Simulation summary

An O atom (bonded to 4 In; 2.76 Å from the defect) (the lower in coupling of 2 such) at an O vacancy holding one H (charge +1; as H on metal; the missing O was bonded to 4 In; nearest metals In at 2.0 Å, In at 2.2 Å, In at 2.4 Å, In at 2.6 Å and In at 3.3 Å) in amorphous InGaO_x (In/Ga = 3/1) was studied in DFT (r2SCAN) (remark: such values missed their lab check; a learned potential made the glass), where its ¹⁷O quadrupolar coupling constant C_Q equals -3.02 MHz and its asymmetry parameter of the nuclear quadrupole interaction equals 0.30.
An O atom (bonded to 1 In and 3 Ga; to 1 In and 2 Ga without the defect; 3.87 Å from the defect) at interstitial H (charge -1; as H on metal; nearest metals In at 1.8 Å, Ga at 2.0 Å, Zn at 2.0 Å, Ga at 2.8 Å and Ga at 3.1 Å) in amorphous oxide with a metal composition of In:Ga:Zn = 3:2:1 was studied in HSE06 on r2SCAN geometries (remark: such values missed their lab check; a learned potential made the glass; usually not the lowest form at this charge), where its ¹⁷O quadrupolar coupling constant C_Q equals -3.59 MHz.
Within LAK on r2SCAN geometries, an O atom (bonded to 1 In and 2 Ga; 3.78 Å from the defect) at interstitial H (charge +1; as a hydroxyl; nearest metals Ga at 2.5 Å, In at 2.6 Å, Ga at 2.6 Å, In at 2.6 Å and Ga at 2.7 Å) in amorphous In-Ga oxide (In:Ga = 1:5) (remark: such values missed their lab check; a learned potential made the glass) is found to have a ¹⁷O quadrupolar coupling constant C_Q of 5.42 MHz.
An O atom (bonded to 3 Ga; to 4 Ga without the defect; 3.37 Å from the defect) at an O vacancy holding one H (charge -1; as H on metal; the missing O was bonded to 2 Ga and 1 Zn; nearest metals Ga at 1.3 Å, Ga at 1.7 Å, Zn at 2.1 Å, Ga at 3.0 Å and Ga at 3.5 Å) in amorphous oxide with a metal composition of In:Ga:Zn = 1:4:1 was studied in DFT (r2SCAN) (remark: such values missed their lab check; a learned potential made the glass; metals trap two of the electrons, and in HSE06 such forms are almost never as stable as charge +1), where its ¹⁷O quadrupolar coupling constant C_Q equals 5.53 MHz and its asymmetry parameter of the nuclear quadrupole interaction equals 0.40.
An O atom (bonded to 2 Ga and 1 Zn; 2.29 Å from the defect) at an O vacancy (charge +2; the missing O was bonded to 3 Zn; nearest metals Zn at 1.8 Å, Zn at 1.9 Å, Ga at 3.0 Å, Ga at 3.1 Å and Ga at 3.2 Å) in amorphous GaZnO_x (Ga/Zn = 1/2) was studied in HSE06 on r2SCAN geometries (remark: such values missed their lab check; a learned potential made the glass; includes a lasting rearrangement of the glass), where its ¹⁷O quadrupolar coupling constant C_Q equals 5.03 MHz.
Within DFT (r2SCAN), an O atom (bonded to 4 Zn; 3.16 Å from the defect) at an O vacancy holding two H (charge +2; as one H on metal and a hydroxyl; the missing O was bonded to 4 Zn; nearest metals Zn at 1.9 Å, Zn at 2.0 Å, Zn at 2.4 Å, Zn at 2.7 Å and Zn at 3.5 Å) in amorphous Ga-Zn oxide (Ga:Zn = 1:5) (remark: such values missed their lab check; a learned potential made the glass) is found to have a ¹⁷O quadrupolar coupling constant C_Q of 2.02 MHz and an asymmetry parameter of the nuclear quadrupole interaction of 0.23.
Within HSE06 on r2SCAN geometries, an O atom (bonded to 3 Ga; 3.12 Å from the defect) at an O vacancy with one H 2.9 Å away (charge -1; as H on metal; the missing O was bonded to 3 Ga; the metals nearest to the vacant site are Ga at 1.3 Å, Ga at 1.6 Å, Ga at 2.6 Å, Ga at 3.5 Å and Ga at 3.5 Å) in amorphous-phase Ga2O3 (remark: such values missed their lab check; a learned potential made the glass; metals trap two of the electrons) is found to have a ¹⁷O quadrupolar coupling constant C_Q of 4.75 MHz.
Within HSE06 on r2SCAN geometries, an O atom (bonded to 3 Ga at 1.86 to 1.93 Å) in amorphous Ga-Zn oxide (Ga:Zn = 2:1) (defect-free, quenched sample 6) (remark: such values missed their lab check; a learned potential made the glass) is found to have a ¹⁷O quadrupolar coupling constant C_Q of 5.43 MHz.
Within DFT (r2SCAN), an O atom (bonded to 4 In; 2.49 Å from the defect) at an O vacancy (charge +2; the missing O was bonded to 3 In; nearest metals In at 2.2 Å, In at 2.4 Å, In at 2.6 Å, In at 3.0 Å and In at 3.4 Å) in amorphous-phase In2O3 (remark: such values missed their lab check; a learned potential made the glass) is found to have a ¹⁷O quadrupolar coupling constant C_Q of 2.39 MHz and an asymmetry parameter of the nuclear quadrupole interaction of 0.60.
An O atom (bonded to 2 In and 1 Zn; to 3 In and 1 Zn without the defect; 2.88 Å from the defect) at an O vacancy holding one H (charge -1; as H on metal; the missing O was bonded to 4 In; nearest metals In at 1.9 Å, In at 2.0 Å, In at 2.3 Å, In at 2.9 Å and Zn at 3.7 Å) in amorphous InZnO_x (In/Zn = 5/1) was studied in LAK on r2SCAN geometries (remark: such values missed their lab check; a learned potential made the glass; it may ionize in a larger cell; metals trap two of the electrons, and in HSE06 such forms are almost never as stable as charge +1), where its ¹⁷O quadrupolar coupling constant C_Q equals 3.44 MHz.
An O atom (bonded to 1 In and 3 Zn; 2.97 Å from the defect) at interstitial H (charge -1; as a hydroxyl; nearest metals Zn at 2.5 Å, Zn at 2.7 Å, Zn at 2.8 Å, Zn at 2.8 Å and Ga at 3.0 Å) in amorphous oxide with a metal composition of In:Ga:Zn = 1:1:4 was studied in LAK on r2SCAN geometries (remark: such values missed their lab check; a learned potential made the glass; metals trap two of the electrons, and in HSE06 such forms are almost never as stable as charge +1), where its ¹⁷O quadrupolar coupling constant C_Q equals 3.09 MHz.
Within LAK on r2SCAN geometries, an O atom (bonded to 4 In; 2.63 Å from the defect) at interstitial H (charge +1; as a hydroxyl; nearest metals In at 2.8 Å, In at 2.9 Å, In at 2.9 Å, In at 3.0 Å and In at 3.0 Å) in amorphous In-Ga-Zn oxide (In:Ga:Zn = 10:1:1) (remark: such values missed their lab check; a learned potential made the glass; includes a lasting rearrangement of the glass) is found to have a ¹⁷O quadrupolar coupling constant C_Q of 1.16 MHz.
Within LAK on r2SCAN geometries, an O atom (bonded to 2 Ga and 1 Zn; 3.43 Å from the defect) at interstitial H (charge +1; as a hydroxyl; nearest metals Ga at 2.3 Å, Ga at 2.8 Å, Ga at 2.9 Å, Zn at 2.9 Å and Ga at 3.1 Å) in amorphous GaZnO_x (Ga/Zn = 5/1) (remark: such values missed their lab check; a learned potential made the glass) is found to have a ¹⁷O quadrupolar coupling constant C_Q of 4.69 MHz.
Within LAK on r2SCAN geometries, an O atom (bonded to 3 In and 1 Zn; 3.71 Å from the defect) at an O vacancy holding two H (charge 0; as two H on metals; the missing O was bonded to 3 In and 1 Zn; nearest metals In at 2.1 Å, In at 2.1 Å, Zn at 2.3 Å, In at 2.5 Å and Zn at 2.9 Å) in amorphous oxide with a metal composition of In:Ga:Zn = 3:1:1 (remark: such values missed their lab check; a learned potential made the glass) is found to have a ¹⁷O quadrupolar coupling constant C_Q of -2.68 MHz.
Within LAK on r2SCAN geometries, an O atom (bonded to 2 In and 1 Ga; 3.51 Å from the defect) at interstitial H (charge +1; as a hydroxyl; nearest metals In at 2.7 Å, Zn at 2.9 Å, In at 3.0 Å, Zn at 3.0 Å and In at 3.0 Å) in amorphous In-Ga-Zn oxide (In:Ga:Zn = 2:2:1) (remark: such values missed their lab check; a learned potential made the glass; includes a lasting rearrangement of the glass) is found to have a ¹⁷O quadrupolar coupling constant C_Q of 4.73 MHz.
An O atom (bonded to 1 In and 3 Zn; 3.61 Å from the defect) at an O vacancy holding one H (charge -1; as H on metal; the missing O was bonded to 1 Ga and 3 Zn; nearest metals Ga at 1.8 Å, Zn at 2.0 Å, Zn at 2.0 Å, Zn at 2.6 Å and In at 3.3 Å) in amorphous oxide with a metal composition of In:Ga:Zn = 1:3:6 was studied in DFT (r2SCAN) (remark: such values missed their lab check; a learned potential made the glass; it may ionize in a larger cell; metals trap two of the electrons, and in HSE06 such forms are almost never as stable as charge +1), where its ¹⁷O quadrupolar coupling constant C_Q equals -2.65 MHz and its asymmetry parameter of the nuclear quadrupole interaction equals 0.12.